{"formula": "ZrRuCoAl", "sg": "F-43m", "xc": "PBEsol", "remark": "without LO-TO splitting", "highest optical phonon frequency at Γ [1/cm]": 299}
{"formula": "Mo2Ag2NiAl3", "sg": "P4mm", "xc": "HSE06", "remark": "without LO-TO splitting", "highest optical phonon frequency at Γ [1/cm]": 372}
{"formula": "CaAsP2", "sg": "P-1", "xc": "PET-OMAD-S (machine-learned potential)", "remark": "without LO-TO splitting", "highest optical phonon frequency at Γ [1/cm]": 441}
{"formula": "ZrRu5Si4 (zirconium ruthenium silicide)", "sg": "P4/mmm", "xc": "MACE-MPA-0 (machine-learned potential)", "remark": "without LO-TO splitting", "highest optical phonon frequency at Γ [1/cm]": 409}
{"formula": "RbIBr2", "sg": "R-3m", "xc": "PET-OMat-S (machine-learned potential)", "remark": "without LO-TO splitting", "highest optical phonon frequency at Γ [1/cm]": 154}
{"formula": "ordered Hg0.5Zn0.5S0.5Te0.5", "sg": "R3m", "xc": "optB88-vdW", "remark": "without LO-TO splitting", "highest optical phonon frequency at Γ [1/cm]": 280}
{"formula": "UCo2Ge2 (uranium cobalt germanide)", "sg": "I4/mmm", "case": "+2.4% biaxial strain in the (001) plane, other dimensions held", "xc": "SevenNet-l3i5 (machine-learned potential)", "remark": "without LO-TO splitting", "highest optical phonon frequency at Γ [1/cm]": 252}
{"formula": "NbS2 (niobium sulfide)", "case": "two-dimensional (2D) nanosheet", "xc": "PBEsol", "remark": "without LO-TO splitting", "highest optical phonon frequency at Γ [1/cm]": 405}
{"formula": "SrPdP6 (strontium palladium phosphide)", "sg": "C2/m", "xc": "PET-OMat-S (machine-learned potential)", "remark": "without LO-TO splitting", "highest optical phonon frequency at Γ [1/cm]": 463}
{"formula": "B1 HfN", "xc": "PET-OMat-S (machine-learned potential)", "remark": "without LO-TO splitting", "highest optical phonon frequency at Γ [1/cm]": 475}
{"formula": "CuAsSe4", "sg": "I-4", "xc": "PET-OMAD-S (machine-learned potential)", "remark": "without LO-TO splitting", "highest optical phonon frequency at Γ [1/cm]": 260}
{"formula": "intermetallic La2Co17", "sg": "R-3m", "xc": "PBEsol", "remark": "without LO-TO splitting", "highest optical phonon frequency at Γ [1/cm]": 320}
{"formula": "CuAu-ordered GaP0.5As0.5", "xc": "PET-OMAD-S+D3(BJ) (machine-learned potential)", "remark": "without LO-TO splitting", "highest optical phonon frequency at Γ [1/cm]": 352}
{"formula": "U2Nb", "sg": "I4/mmm", "xc": "PBEsol", "remark": "without LO-TO splitting", "highest optical phonon frequency at Γ [1/cm]": 156}
{"formula": "IrCu6", "sg": "R-3m", "xc": "MACE-MPA-0 (machine-learned potential)", "remark": "without LO-TO splitting", "highest optical phonon frequency at Γ [1/cm]": 223}
{"formula": "intermetallic TaNiPd", "sg": "Pmmn", "xc": "PET-OMat-S (machine-learned potential)", "remark": "without LO-TO splitting", "highest optical phonon frequency at Γ [1/cm]": 247}
{"formula": "V5W2", "sg": "I4/mmm", "xc": "PET-OMat-S (machine-learned potential)", "remark": "without LO-TO splitting", "highest optical phonon frequency at Γ [1/cm]": 274}
{"formula": "intermetallic Zn2CoSn", "sg": "P6_3/mmc", "xc": "SevenNet-l3i5 (machine-learned potential)", "remark": "without LO-TO splitting", "highest optical phonon frequency at Γ [1/cm]": 221}
{"formula": "CaPt2ZnGa", "sg": "P4/nmm", "xc": "PET-OMat-S (machine-learned potential)", "remark": "without LO-TO splitting", "highest optical phonon frequency at Γ [1/cm]": 248}
{"formula": "intermetallic Ag2AuIn4", "sg": "C2/m", "xc": "PBEsol", "remark": "without LO-TO splitting", "highest optical phonon frequency at Γ [1/cm]": 162}
{"formula": "Co6Al2BC", "sg": "R-3m", "xc": "PET-OMat-S (machine-learned potential)", "remark": "without LO-TO splitting", "highest optical phonon frequency at Γ [1/cm]": 793}
{"formula": "Na2HfCl4Br2", "sg": "C2/m", "xc": "PET-OMat-S (machine-learned potential)", "remark": "without LO-TO splitting", "highest optical phonon frequency at Γ [1/cm]": 312}
{"formula": "C8H6F3NO", "sg": "P-1", "xc": "HSE06+D3(BJ)", "remark": "without LO-TO splitting", "highest optical phonon frequency at Γ [1/cm]": 3520}
{"formula": "CaZnSSe", "sg": "R3m", "xc": "PET-MAD-S 1.6 (machine-learned potential)", "remark": "without LO-TO splitting", "highest optical phonon frequency at Γ [1/cm]": 301}